DFT results

* Ti5Si3 (P63/mcm), interstitial Pt diffusion: DFT (r2SCAN) magnetic moment of Pt (in the lowest state) 0.0 μB, relaxation volume (in the lowest state) 19.1 Å³, shortest Pt-Ti distance (in the lowest state) 2.30 Å, shortest Pt-Si distance (in the lowest state) 2.90 Å